Computed values

- alabandite (manganese sulfide): r2SCAN+rVV10 density 4.24 g/cm^3, cohesive energy 4.36 eV/atom; vs measured: density 3.99 g/cm³ (α, pycnometry), cohesive energy 773.7 kJ/mol (298.15 K, atomisation enthalpy at 298 K)
- NaCl-type PaAs: r2SCAN+rVV10 density 10.63 g/cm^3, E_compound − E_competing phases -152 meV per atom, cohesive energy 6.15 eV/atom, total DOS at the Fermi energy 0.80 per eV per atom
- VCu2O5 in Cmcm, #63: r2SCAN density 4.53 g/cm^3, E_compound − E_competing phases 109 meV per atom, cohesive energy 4.72 eV/atom, total DOS at the Fermi energy 0.20 per eV per atom
- InAg3GeO5 in P-1, #2: r2SCAN density 7.22 g/cm^3, E_compound − E_competing phases 70 meV per atom, cohesive energy 3.93 eV/atom, total DOS at the Fermi energy 0.03 per eV per atom